DFT results

At the r2SCAN+rVV10 level, In₂Cd₃S₆ (R3, #146) shows a 4d orbital population per Cd atom (occupied states) of 10, a barycentre of the filled part of the Cd 4d band referenced to the valence band edge Ev of -7.54 eV, a 5s orbital population per In atom (occupied states) of 0.9, a barycentre of the filled part of the In 5s band referenced to the valence band edge Ev of -6.34 eV, a 5p orbital population per In atom (occupied states) of 1.5 and a 3p orbital population per S atom (occupied states) of 4.9.
According to DFT (r2SCAN), Co₃Mn (Fm3̄m, #225) has a mean atomic volume of 11.5 Å^3/atom.
At the DFT (r2SCAN) level, AgNi₉V₂ (P4/mmm, #123) shows a mean V Bader volume of 9.0 Å3, a mean Ni Bader volume of 11.4 Å3 and a mean Ag Bader volume of 14.5 Å3.
According to DFT (r2SCAN), CaIrSi (P4/nmm) has a bandgap calculated with spin–orbit coupling (SOC) of 0.00 eV.
According to DFT (r2SCAN), PdLaCaSi₂ (C2/m, #12) has an optical reflectivity R at 450 nm of 42 %, an optical reflectivity R at 550 nm of 42 %, an optical reflectivity R at 633 nm of 44 % and an optical reflectivity R at 650 nm of 44 %.
According to r2SCAN+rVV10, C₁₅H₁₃NO₅S (P1̄, #2) has a conduction-band effective mass 12° off the ac-plane normal of 4.0 mₑ and an electron effective mass along a direction 11° from [100] of 8.2 mₑ.
At the DFT (r2SCAN) level, Ga₂Nb₂Ta (P4/mbm, #127) shows an EFG tensor eigenvalue Vzz for Ta of 1.46 ×10²¹ V/m², an EFG asymmetry parameter η at the Ta site of 0.00, a magnitude of the Ta quadrupole coupling constant of 112 MHz, a highest ν_NQR(Ta) of 24.0 MHz, an EFG tensor eigenvalue Vzz for Nb of 2.13 ×10²¹ V/m² and an EFG asymmetry parameter η at the Nb site of 0.51.
According to DFT (r2SCAN), Ti₁₀Ge₆C (P3̄1m, #162) has a calculated Eg of 0.00 eV.
According to DFT (r2SCAN), TiHf₅ (Imm2, #44) has a 5d orbital population per Hf atom (occupied states) of 3.1, an occupied Hf 5d band center relative to the Fermi level of -1.69 eV, a 3d orbital population per Ti atom (occupied states) of 2.9 and an occupied Ti 3d band center relative to the Fermi level of -1.23 eV.
According to DFT (r2SCAN), AlGa₂Rh₄Y (R3̄m, #166) has an EFG tensor eigenvalue Vzz for Al of -1.29 ×10²¹ V/m², an EFG asymmetry parameter η at the Al site of 0.00, a magnitude of the Al quadrupole coupling constant of 4.57 MHz and a highest ν_NQR(Al) of 1.37 MHz.
According to r2SCAN+rVV10, AgBa₆Te₂I₃ (C2/m, #12) has a 5p orbital population per Te atom (occupied states) of 5.4, an occupied Te 5p band center relative to the Fermi level of -3.43 eV, a 5p orbital population per I atom (occupied states) of 5.7 and an occupied I 5p band center relative to the Fermi level of -5.41 eV.
At the DFT (r2SCAN) level, ReAgCl₆ (R3̄, #148) shows a net magnetization of 0.25 μB/atom.
According to DFT (r2SCAN), AuPtRh₂Mg₄ (R3̄m, #166) has a G-modulus of 66.5 GPa, a modulus of elasticity in tension of 169 GPa, a Poisson's ratio (μ) of 0.27, a D_calc of 9.42 g/cc, a K of 125 GPa and an AU of 0.37.
At the DFT (r2SCAN) level, Cu3P (P63cm) shows a 3d orbital population per Cu atom (occupied states) of 9.7, an occupied Cu 3d band center relative to the Fermi level of -3.75 eV, a 3p orbital population per P atom (occupied states) of 4.3 and an occupied P 3p band center relative to the Fermi level of -5.32 eV.
At the DFT (r2SCAN) level, Al₃InPt₄Sr₂ (P4̄m2, #115) shows a N_4d(EF) of Sr in states/(eV·Sr atom) of 0.37, a N_5d(EF) of Pt in states/(eV·Pt atom) of 0.27, a N_5s(EF) of In in states/(eV·In atom) of 0.060, a N_5p(EF) of In in states/(eV·In atom) of 0.57 and a N_3p(EF) of Al in states/(eV·Al atom) of 0.42.
According to DFT (r2SCAN), CrB-type tungsten monoboride has an ε″ (interband, 0.5 eV) of 32, an ε″ (interband, 0.75 eV) of 38, an ε″ (interband, 1 eV) of 39, an ε″ (interband, 1.25 eV) of 26, an ε″ (interband, 1.5 eV) of 25 and an ε″ (interband, 2 eV) of 25.
At the DFT (r2SCAN) level, Mg3Ga12Al (P4/mmm) shows a bare conduction-electron plasma energy Ep of 8.95 eV, a lowest bare plasma energy over all polarisations of 8.16 eV, a first (lowest) plasmon energy of 13.80 eV, a −ε1/ε2 at 633 nm of 2.4, a solar absorptivity of the opaque material of 10 % and a luminous transmittance T_lum for a 10 nm thin film of 10 %.
According to DFT (r2SCAN), Mo3Cr3Si2 (R32) has an E_form of -0.20 eV atom⁻¹.
At the DFT (r2SCAN) level, BaMnS2 (Pnma) shows a TMF of 606 K, a Curie-Weiss temperature θCW of -624 K, a magnon bandwidth of 67 meV, a maximum magnon velocity v_max of 28 km s⁻¹ and a lowest magnon velocity of 2.1 km s⁻¹.
According to r2SCAN+U shifted to the HSE06 gap, RbV2MoO8 (P-1) has a calculated energy difference ΔE (absorption onset minus band gap) of 0.08 eV, a direct optical absorption onset E_onset at 10 μm⁻¹ of 3.06 eV, a direct absorption coefficient at 589 nm of 1.5 per μm and an ideal solar cell efficiency for a 0.5 μm thick absorber with direct absorption only of 26.8 %.
According to DFT (r2SCAN), La3RhGa3Sn2 (P-62m) has a N_5d(EF) of La in states/(eV·La atom) of 0.54, a N_4f(EF) of La in states/(eV·La atom) of 0.054, a N_4d(EF) of Rh in states/(eV·Rh atom) of 0.57, a N_4s(EF) of Ga in states/(eV·Ga atom) of 0.080, a N_4p(EF) of Ga in states/(eV·Ga atom) of 0.21 and a N_5s(EF) of Sn in states/(eV·Sn atom) of 0.037.
At the r2SCAN+rVV10 level, KAu3S2 (P-3m1) shows an EFG tensor eigenvalue Vzz for K of 0.71 ×10²¹ V/m², an EFG asymmetry parameter η at the K site of 0.00, a magnitude of the K quadrupole coupling constant of 1.03 MHz, a highest ν_NQR(K) of 0.515 MHz, an EFG tensor eigenvalue Vzz for S of 2.06 ×10²¹ V/m² and an EFG asymmetry parameter η at the S site of 0.00.
At the r2SCAN+rVV10 level, C₁₈H₁₀F₂N₂O₄ (P1̄, #2) shows a bulk modulus of 13 GPa.
According to DFT (r2SCAN), Sn₂PtMg₆ (Immm, #71) has a 5d orbital population per Pt atom (occupied states) of 9.6, an occupied Pt 5d band center relative to the Fermi level of -3.21 eV, a 5s orbital population per Sn atom (occupied states) of 1.7, an occupied Sn 5s band center relative to the Fermi level of -7.50 eV, a 5p orbital population per Sn atom (occupied states) of 4.4 and an occupied Sn 5p band center relative to the Fermi level of -2.16 eV.